DFT results

| formula | symmetry | system | functional | remark | result |
|---|---|---|---|---|---|
| ZrAl2Sn | Pmm2 | - | GGA-PBE | - | Debye temperature from elastic constants 348.3 K |
| YScTi₂O₇ | C2 | ε_[100] = +2%, uniaxial | GGA-PBEsol | - | calculated band gap Eg 3.79 eV |
| TaTi₄C₅ | R3̄m | ε_[0001] = +3%, uniaxial | r²SCAN | - | unit-cell edge length a 3.072 Å; lattice parameter c 38.85 Å; ρ 6.785 g/cm3; mean nearest-neighbour distance 2.189 Å; min. Ti–1NN distance 2.173 Å; longest Ti bond length in the first coordination shell 2.212 Å |
| Hg2AsI | R3m | - | PBE+D3(BJ) | without LO-TO splitting | ω_max(Γ) 189 cm-1 |
| ordered HfNiGe₀.₅Si₁.₅ | Pm | ε_[100] = +2%, uniaxial | TPSS | - | calculated band gap Eg 0.00 eV |
| AgCuCl₂ | P3m1 | (0001)-plane biaxial strain: +1.2% | GFN1-xTB (tight binding) | - | V/N 24.0 Å^3/atom |
| BaPbTi₂O₆ | P4mm | - | HSE | - | calculated band gap Eg 3.14 eV |
| 3R-NbSe₂ | - | (0001)-plane biaxial strain: -4.5% | GFN1-xTB (tight binding) | - | average DOS within approximately ±0.2 eV of the Fermi level 1.410 states/eV per atom; average Fermi velocity 1.501 10⁵ m/s; strain energy 22.75 meV atom⁻¹; half-trace of the in-plane stress tensor (compression negative) -4.768 GPa |